Calculated properties

Task: estimate the r2SCAN meta-GGA result for YbNi2GeP in I4mm.
Answer: formation energy per atom -0.84 eV per atom

Task: estimate the r²SCAN+rVV10 result for CdCs4Ge3Cl12 in R3m, #160.
Answer: formation energy per atom -1.66 eV per atom

Task: estimate the r2SCAN meta-GGA result for Hf3NbC4 in Pm-3m.
Answer: formation energy per atom -0.98 eV per atom

Q: What does r2SCAN meta-GGA give for clinopyroxene ZnSiO3?
A: The formation energy per atom is -2.46 eV per atom.
Experiment gives it a formation enthalpy of -1262 kJ/mol, or -2.616 eV/atom (monoclinic, 298 K).

Q: What does r2SCAN meta-GGA give for MnThSe3 in Cmcm?
A: The formation energy per atom is -1.59 eV per atom.

Task: estimate the r²SCAN+rVV10 result for Mg2PbF6 in P-31m, #162.
Answer: formation energy per atom -3.41 eV per atom

Task: estimate the r²SCAN+rVV10 result for CsGaI4 in I222.
Answer: formation energy per atom -1.02 eV per atom

Q: What does r2SCAN meta-GGA give for Pd2K5As2 in Cmcm, #63?
A: The formation energy per atom is -0.43 eV per atom.

Q: What does r2SCAN meta-GGA give for 2H-NbLiS2?
A: The formation energy per atom is -1.50 eV per atom.

Q: What does HSE06 hybrid DFT give for NbSrO2N in Ima2, #46?
A: The formation energy per atom is -2.36 eV per atom.

Task: estimate the r²SCAN+rVV10 result for MgScSbTe in P3m1, #156.
Answer: formation energy per atom -1.02 eV per atom

Q: What does r2SCAN meta-GGA give for WOCl3 in Immm, #71?
A: The formation energy per atom is -1.43 eV per atom.
In experiments on WOCl3 (phase not stated), the formation enthalpy is -694.1 kJ/mol (single crystal).

Task: estimate the r2SCAN meta-GGA result for Zn2Mg2KP3 in R-3m, #166.
Answer: formation energy per atom -0.57 eV per atom

Task: estimate the r²SCAN+rVV10 result for CuEuCl4 in Fddd, #70.
Answer: formation energy per atom -1.87 eV per atom

Q: What does r²SCAN+rVV10 give for ThGeTe in P4/nmm, #129?
A: The formation energy per atom is -1.11 eV per atom.

Task: estimate the r²SCAN+rVV10 result for PbLaSbTe in P4/mmm, #123.
Answer: formation energy per atom -1.01 eV per atom